{"formula": "cubic CdS (110) grown on cubic Rb2O (111)", "xc": "r²SCAN+rVV10", "work of separation [J m⁻²]": 0.319, "minimum atom–atom distance between film and substrate [Å]": 3.32, "interface dipole (ID) [eV]": 2.63}
{"formula": "cubic Pd (111) grown on rhombohedral B (10-11)", "xc": "r²SCAN+rVV10", "minimum atom–atom distance between film and substrate [Å]": 2.00}
{"formula": "2D heterostructure MoSi2N4/MgAl2S4", "xc": "r²SCAN+rVV10 with HSE06 band edges", "barrier height for electrons going from MgAl2S4 to MoSi2N4 [eV]": -0.680}
{"formula": "Pnma IrSi(011) on P63mc BeO(10-10)", "xc": "r²SCAN+rVV10", "remark": "this method failed a lab check: work of separation", "work of separation [J m⁻²]": 0.887}
{"formula": "monoclinic SrBiO3 (011) grown on 6H SiC (0001)A, coincidence cell 2", "xc": "r²SCAN+rVV10", "work of separation [J m⁻²]": 4.36, "minimum atom–atom distance between film and substrate [Å]": 1.61, "interface dipole (ID) [eV]": -0.802}
{"formula": "single-layer Bi2Se3 contacted by TiTe2", "xc": "r²SCAN+rVV10", "unrelaxed work of adhesion [J m⁻²]": 0.248, "interface distance d [Å]": 3.48, "contact work function [eV]": 5.01, "vacuum level (VL) shift due to the added sheet [eV]": 0.0398}
{"formula": "monolayer GaS on Cu(111)", "xc": "r²SCAN+rVV10 with HSE06 band edges", "remark": "this method failed a lab check: a barrier's change between two contacts, against spectra", "electron Schottky barrier [eV]": 0.554, "hole Schottky barrier [eV]": 2.72}
{"formula": "cubic Ag (110) grown on orthorhombic TlF (001), coincidence cell 3", "xc": "r²SCAN+rVV10", "minimum atom–atom distance between film and substrate [Å]": 2.47, "interface dipole (ID) [eV]": 0.493}
{"formula": "ZrPdAu2", "sg": "#59", "xc": "r2SCAN meta-GGA", "volume per atom [A^3/atom]": 17.5}
{"formula": "cubic Ni (111) grown on hexagonal LiNbO2 (0001)", "xc": "r²SCAN+rVV10", "remark": "this method failed a lab check: work of separation", "work of separation [J m⁻²]": 0.983}
{"formula": "interface between NbSi2 and GaSb (001)", "xc": "r2SCAN meta-GGA", "interface energy per unit area [J m⁻²]": 1.39}
{"formula": "P42/mnm MnF2(101) on P63/mmc MoSe2(0001)", "xc": "r²SCAN+rVV10 with HSE06 band edges", "barrier height for holes going from MnF2 to MoSe2 [eV]": -1.23, "barrier height for electrons going from MoSe2 to MnF2 [eV]": 2.18}
{"formula": "cubic CoSi2 (111) grown on monoclinic LuNbO4 (22-1)", "xc": "r²SCAN+rVV10", "remark": "this method failed a lab check: work of separation", "work of separation [J m⁻²]": 1.51}
{"formula": "wurtzite-derived Mg2SbN3", "case": "(010) facet", "xc": "r2SCAN meta-GGA", "surface energy γ [J m⁻²]": 1.53}
{"formula": "cubic PbSe (110)/orthorhombic GeS (001) interface, coincidence cell 3", "xc": "r²SCAN+rVV10 with HSE06 band edges", "barrier height for holes going from PbSe to GeS [eV]": -0.159, "barrier height for electrons going from GeS to PbSe [eV]": -1.54}
{"formula": "interface between Au and BeTe (110)", "xc": "r2SCAN meta-GGA", "interface energy per unit area [J m⁻²]": 0.877}